Crystal & Case & Theory & Remark & ΔE relative to the polar Pca2_1 phase [meV per formula unit] \\
\hline
ZrO2:Mg (6.25 cat%) in the monoclinic P21/c phase with compensating V_O on 3.12% of sites & fully relaxed, single Zr30Mg2O62 SQS & r2SCAN meta-GGA & not checked against measurements & -52.8 \\
In:Hf0.5Zr0.5O2 in the antipolar Pbca phase, 18.8 cation% In, with compensating V_O on 4.69% of O sites & fully relaxed, single Hf13Zr13In6O61 SQS & HSE06 on r2SCAN+rVV10 geometries & not checked against measurements; the polar phase is strongly distorted; a more distorted form of the stress-free polar phase is lower & -20.1 \\
monoclinic (P21/c) ZrO2 with Sr on 9.38% of the cation sites and compensating vacancies on 4.69% of the O sites & stress-free, one quasi-random Zr29Sr3O61 cell & r2SCAN+rVV10 & not checked against measurements & -9.7 \\
Lu:Hf0.5Zr0.5O2 in the antipolar Pbca phase, 18.8 cation% Lu, with compensating V_O on 4.69% of O sites & fully relaxed, single Hf13Zr13Lu6O61 SQS & r2SCAN+rVV10 & not checked against measurements; the polar phase is strongly distorted; a more distorted form of the stress-free antipolar phase is lower & -15.8 \\